Calculated properties

HSE06 run on BaLa2Be2HfO8 in P-3 finished: energy of formation = -3.2 eV/atom